| Crystal | Symmetry | System | Theory | Remark | Calculated band gap [eV] | observed |
|---|---|---|---|---|---|---|
| CaPtF6 (calcium hexafluoroplatinate) | #148 | - | an optimally tuned hybrid with spin-orbit coupling | - | 7.5 | - |
| MgCdBr4 | C2/m | - | HSE06 hybrid DFT | - | 4.5 | - |
| Y12Si5S28 | P1 | - | r2SCAN+rVV10 | - | 2.1 | Y6Si2.5S14 (alloy, hexagonal, P63): band gap = 2.4 eV |
| CdUF6 | #225 | - | HSE06 hybrid DFT | - | 3.5 | - |
| La6Ga11TaO28 | #5 | - | HSE06 hybrid DFT | - | 5.3 | - |
| Ag2CuAsS4 | #82 | start: HSE06 | GW (G₀W₀@HSE06) | - | 1.4 | - |
| Dy5Hf3N8 | #166 | - | r2SCAN meta-GGA | 4f levels left out | 0.0 | - |
| GeTeS | #14 | - | r2SCAN+rVV10 | - | 1.0 | - |
| Zn7ReO8(O2)4 | #1 | - | HSE06 hybrid DFT | - | 2.0 | - |
| SrLaFeSnO6 | #7 | - | HSE06 hybrid DFT | - | 3.8 | - |
| Bi2Ge2S5 | P-3m1 | - | HSE06+D3 | - | 0.8 | - |
| half-Heusler LuNiSb | #216 | - | HSE06 hybrid DFT | - | 0.3 | - |